Computed values

G₀W₀@r²SCAN gives TiGa3 (Pm-3m) a G0W0 electron lifetime at 2 eV of 4.1 fs, a G0W0 electron inelastic mean free path at 2 eV of 1.8 nm, a G0W0 electron inelastic mean free path at 5 eV of 1.1 nm, a τ$_h$ at 2 eV (G₀W₀) of 8.7 fs and a G0W0 hole inelastic mean free path at 2 eV of 6.2 nm.

r2SCAN predicts that BaAs$_2$O$_6$ (10$\bar{1}$1) (P6$_3$/mcm) has a surface energy σ of 0.7 J m⁻².

G₀W₀@r²SCAN, with spin-orbit coupling where it matters, averaged at 300 K, over all directions predicts that Ga$_2$GeTe (Pmc2$_1$) (start: r²SCAN, carriers: holes) has an average hole effective mass (G0W0) of 0.31 mₑ.

r2SCAN gives Ag2Be6GaAlO10 (P-3m1) a compression modulus of 198 GPa.

r²SCAN+U predicts that MgMo2O7 (P21/c) (temperature: 300) has a κ$_L$ along c at 300 K (r2SCAN+U, phonon BTE) of 0.81 W/mK.

G₀W₀@r²SCAN, with spin-orbit coupling where it matters, averaged at 300 K, over all directions gives Ga$_2$SnTe (I$\bar{4}$2d) (start: r²SCAN, carriers: holes) an average hole effective mass (G0W0) of 0.37 mₑ.

r2SCAN gives TiC$_2$ (C2/c) a shear modulus G of 40 GPa and an E-modulus of 109 GPa.

r2SCAN predicts that ordered In$_{0.25}$Ga$_{0.75}$Sb (I$\bar{4}$2m) has a shear modulus G of 31 GPa and an E-modulus of 77 GPa.

r2SCAN gives ThFe$_4$Sb$_{12}$ (Im$\bar{3}$) a ΔE$_f$ of -0.1 eV atom⁻¹.

r2SCAN predicts that SrW$_4$C$_4$ (I4/m) has a net magnetic moment μ of 0.0 μB per atom.

r²SCAN+rVV10 gives YAg$_3$Se$_3$ (P1) a theoretical density of 6.74 g/cm³ and an energy of cohesion of 3.96 eV atom⁻¹.

Meep, on r²SCAN+rVV10 with the gap of HSE06 gives 3R-MoSe$_2$ a 365 nm extinction ratio as a wire-grid polarizer of 42.8 dB and a transmittance of the wire-grid polariser at a wavelength of 365 nm of 61 %.